DFT results

## rhombohedral aluminum(III) oxide (space group No. 167), corundum structure, uniaxial tension along [2-1-13], all other stress components relaxed
DFT (r2SCAN) results
length of the most stretched Al–O bond at 0% tensile strain: 1.967 Å
length of the most stretched Al–O bond at 1% tensile strain: 1.984 Å
length of the most stretched Al–O bond at 2.5% tensile strain: 2.014 Å
length of the most stretched Al–O bond at 5% tensile strain: 2.076 Å
length of the most stretched Al–O bond at 7.5% tensile strain: 2.163 Å
length of the most stretched Al–O bond at 8.8% tensile strain: 2.239 Å